Computed values

## [Ti(H3SiO4)2(H2O)4]²⁺(aq), octahedral, singlet, ligand bound by 2 O, protonated at O ×6; ligand, in any protonation state: silicate
B3LYP-D4/C-PCM with 12 explicit outer waters results
average Ti–O bond distance to the ligand: 1.802 Å
average Ti–OH₂ bond length: 2.071 Å
number of H-bonds donated by the solute to the outer waters: 11
number of solute–outer water hydrogen bonds with the solute as acceptor: 2